[MACE-MPA-0 (machine-learned potential)] Ir3Zn in P-6m2 (remark: without LO-TO splitting): highest Γ-point phonon frequency = 177 1/cm
[PBEsol] NaBa3Ta2O9 in P-3m1, neutral Na-on-Ba antisite defect (site 1 of 2), 30-atom cell: density of states within about 0.4 eV of the Fermi energy = 0.693 states/eV per atom